First-principles data

According to ωB97M-V/SMD//B3LYP-D4 with 12 explicit outer waters plus a DLPNO-CCSD(T) correction found without them, the complex-formation equilibrium Al(C₃H₂O₄)(H₂O)₄⁺ + C₃H₂O₄²⁻ = Al(C₃H₂O₄)₂(H₂O)₂⁻ + 2 H₂O in aqueous medium (ligand, in any protonation state: malonate) (remark: the same calculation in ωB97M-V/SMD missed its lab check; the method's mean absolute error on like measurements is 2.3 log units) has a log10 of the binding constant at 25 °C of 8.5.

At the HSE06 (relaxed in HSE06) level, a N₂ molecule at an interstitial site in amorphous InGaZnO with an In:Ga:Zn ratio of 1:3:2 (at the edge of a void, where it stays intact as N₂ at net charge 0, neither N attached to a metal, electron chemical potential at the CBM, N₂ gas reservoir) (remark: a learned potential made the glass; not checked against measurements; without dispersion; one site in one model) shows a formation energy (charge 0) of 1.21 eV.